Simulation summary

## Ti4SbN2S [P-6m2]
r²SCAN results
average QTAIM atomic volume of Ti: 9.3 Å³
average QTAIM atomic volume of Sb: 25.5 Å³
average QTAIM atomic volume of N: 12.2 Å³
average QTAIM atomic volume of S: 19.4 Å³

## Zr3MnNi8 [No. 160]
r²SCAN results
average QTAIM atomic volume of Zr: 13.5 Å³
average QTAIM atomic volume of Mn: 12.9 Å³
average QTAIM atomic volume of Ni: 13.3 Å³

## TiRhSn [No. 194]
r²SCAN results
average QTAIM atomic volume of Ti: 11.3 Å³
average QTAIM atomic volume of Rh: 20.2 Å³
average QTAIM atomic volume of Sn: 18.9 Å³

## TcP2O7 [P21]
r²SCAN results
average QTAIM atomic volume of Tc: 10.5 Å³
average QTAIM atomic volume of P: 2.8 Å³
average QTAIM atomic volume of O: 15.7 Å³

## Li2Mn2(SO4)3 [No. 15]
r2SCAN+U results
average QTAIM atomic volume of Li: 3.4 Å³
average QTAIM atomic volume of Mn: 10.2 Å³
average QTAIM atomic volume of S: 3.5 Å³
average QTAIM atomic volume of O: 15.8 Å³

## VCrAl [P3m1]
r²SCAN results
average QTAIM atomic volume of V: 12.9 Å³
average QTAIM atomic volume of Cr: 15.0 Å³
average QTAIM atomic volume of Al: 13.2 Å³

## CsPbGaTe3 [Cmcm]
r2SCAN+rVV10 results
average QTAIM atomic volume of Cs: 40.2 Å³
average QTAIM atomic volume of Pb: 26.4 Å³
average QTAIM atomic volume of Ga: 18.2 Å³
average QTAIM atomic volume of Te: 47.6 Å³

## AuIn6Sn2 [No. 189]
r²SCAN results
average QTAIM atomic volume of Au: 25.9 Å³
average QTAIM atomic volume of In: 24.7 Å³
average QTAIM atomic volume of Sn: 29.2 Å³

## SrS4O13 [C2/c]
r²SCAN results
average QTAIM atomic volume of Sr: 17.0 Å³
average QTAIM atomic volume of S: 4.0 Å³
average QTAIM atomic volume of O: 15.9 Å³

## La2YAlO [P4/mmm]
r²SCAN results
average QTAIM atomic volume of La: 25.4 Å³
average QTAIM atomic volume of Y: 19.7 Å³
average QTAIM atomic volume of Al: 38.0 Å³
average QTAIM atomic volume of O: 12.3 Å³

## La6CoIr2Pd [R3]
r²SCAN results
average QTAIM atomic volume of La: 28.3 Å³
average QTAIM atomic volume of Co: 25.8 Å³
average QTAIM atomic volume of Ir: 34.1 Å³
average QTAIM atomic volume of Pd: 31.9 Å³

## TaNb4W3 [No. 53]
r²SCAN results
average QTAIM atomic volume of Ta: 16.6 Å³
average QTAIM atomic volume of Nb: 15.5 Å³
average QTAIM atomic volume of W: 19.3 Å³

## TiNb3Ir4 [P4/mmm]
r²SCAN results
average QTAIM atomic volume of Ti: 8.3 Å³
average QTAIM atomic volume of Nb: 12.9 Å³
average QTAIM atomic volume of Ir: 19.4 Å³

## Na3Nd2ErS6 [No. 12]
r²SCAN results
average QTAIM atomic volume of Na: 9.5 Å³
average QTAIM atomic volume of Nd: 18.8 Å³
average QTAIM atomic volume of Er: 14.9 Å³
average QTAIM atomic volume of S: 33.9 Å³

## C7H8Cl2Pt [No. 15]
r2SCAN+rVV10 results
average QTAIM atomic volume of Pt: 19.3 Å³
average QTAIM atomic volume of C: 9.1 Å³
average QTAIM atomic volume of H: 6.1 Å³
average QTAIM atomic volume of Cl: 30.7 Å³

## Tl2AcReO6 [C2/m]
r²SCAN results
average QTAIM atomic volume of Tl: 25.6 Å³
average QTAIM atomic volume of Ac: 21.2 Å³
average QTAIM atomic volume of Re: 8.6 Å³
average QTAIM atomic volume of O: 13.8 Å³

## RaPdF6 [No. 166]
r²SCAN results
average QTAIM atomic volume of Ra: 26.4 Å³
average QTAIM atomic volume of Pd: 10.4 Å³
average QTAIM atomic volume of F: 14.3 Å³

## MnTi3O8 [No. 186]
r2SCAN+U results
average QTAIM atomic volume of Mn: 6.8 Å³
average QTAIM atomic volume of Ti: 6.9 Å³
average QTAIM atomic volume of O: 13.1 Å³

## CaLaRhCu [No. 38]
r²SCAN results
average QTAIM atomic volume of Ca: 15.1 Å³
average QTAIM atomic volume of La: 25.3 Å³
average QTAIM atomic volume of Rh: 30.7 Å³
average QTAIM atomic volume of Cu: 24.3 Å³

## Ti3O5F [P-1]
r2SCAN+U results
average QTAIM atomic volume of Ti: 7.3 Å³
average QTAIM atomic volume of O: 12.8 Å³
average QTAIM atomic volume of F: 11.7 Å³

## FeIn2TeSe3 [No. 1]
r2SCAN+rVV10 results
average QTAIM atomic volume of Fe: 15.3 Å³
average QTAIM atomic volume of In: 21.8 Å³
average QTAIM atomic volume of Te: 40.0 Å³
average QTAIM atomic volume of Se: 33.9 Å³

## BaBi2B4O10 [No. 14]
r²SCAN results
average QTAIM atomic volume of Ba: 22.9 Å³
average QTAIM atomic volume of Bi: 19.1 Å³
average QTAIM atomic volume of B: 1.3 Å³
average QTAIM atomic volume of O: 13.2 Å³

## BiSn4TeSe2 [No. 10]
r2SCAN+rVV10 results
average QTAIM atomic volume of Bi: 34.6 Å³
average QTAIM atomic volume of Sn: 24.9 Å³
average QTAIM atomic volume of Te: 36.1 Å³
average QTAIM atomic volume of Se: 29.8 Å³

## RuIrPd [No. 156]
r²SCAN results
average QTAIM atomic volume of Ru: 13.2 Å³
average QTAIM atomic volume of Ir: 15.0 Å³
average QTAIM atomic volume of Pd: 14.4 Å³

## ErAgS2 [No. 109]
r²SCAN results
average QTAIM atomic volume of Ag: 19.9 Å³
average QTAIM atomic volume of Er: 14.6 Å³
average QTAIM atomic volume of S: 25.7 Å³

## Rh4Ga3Sn [No. 139]
r²SCAN results
average QTAIM atomic volume of Rh: 16.6 Å³
average QTAIM atomic volume of Ga: 11.3 Å³
average QTAIM atomic volume of Sn: 14.8 Å³

## Ba2RhAuGa [P4/nmm]
r²SCAN results
average QTAIM atomic volume of Ba: 31.7 Å³
average QTAIM atomic volume of Rh: 22.1 Å³
average QTAIM atomic volume of Au: 43.5 Å³
average QTAIM atomic volume of Ga: 27.3 Å³

## La2Fe3Si5 [No. 72]
r²SCAN results
average QTAIM atomic volume of La: 19.8 Å³
average QTAIM atomic volume of Fe: 13.8 Å³
average QTAIM atomic volume of Si: 17.2 Å³

## Y6RhP2S3 [C2/m]
r²SCAN results
average QTAIM atomic volume of Y: 15.2 Å³
average QTAIM atomic volume of Rh: 31.3 Å³
average QTAIM atomic volume of P: 29.9 Å³
average QTAIM atomic volume of S: 28.2 Å³

## TaZnAl4 [Pmmm]
r²SCAN results
average QTAIM atomic volume of Ta: 21.5 Å³
average QTAIM atomic volume of Zn: 19.8 Å³
average QTAIM atomic volume of Al: 13.4 Å³

## Y2Pt2Ag [No. 127]
r²SCAN results
average QTAIM atomic volume of Y: 14.7 Å³
average QTAIM atomic volume of Pt: 26.9 Å³
average QTAIM atomic volume of Ag: 24.3 Å³

## BaAgMgF6 [No. 12]
r²SCAN results
average QTAIM atomic volume of Ag: 15.5 Å³
average QTAIM atomic volume of Ba: 25.7 Å³
average QTAIM atomic volume of Mg: 4.4 Å³
average QTAIM atomic volume of F: 14.6 Å³